DFT (PBE) predicts that CuAu-ordered GaSb0.5As0.5 [P-4m2, No. 115] (+2.25% shear strain between [110] and [001]) (remark: without LO-TO splitting) has an ω_max(Γ) of 226 cm⁻¹.
DFT (PBEsol) predicts that TaTiSi4 [C2/m, No. 12] has an average volume per atom of 14.3 Å³ per atom.